DFT results

Li substituting for Ag (next to 4 Ag and 8 In) in Ag3In2Sn (space group P4/mmm) (16.7% Li) was studied in DFT (r2SCAN), where its cell parameter a equals 3.097 Å, its cell parameter along the c axis equals 12.97 Å, its ⟨d⟩ from the doped site to its 12 NNs equals 3.056 Å and its relative variation of the volume per atom equals -0.673 %.
Within DFT (PBE), the (010) surface plane of monoclinic Sc<sub>3</sub>InN<sub>4</sub> (space group P2<sub>1</sub>/m) (8.1 Å thin film) is found to have a valence band maximum below the vacuum level of 3.8 eV.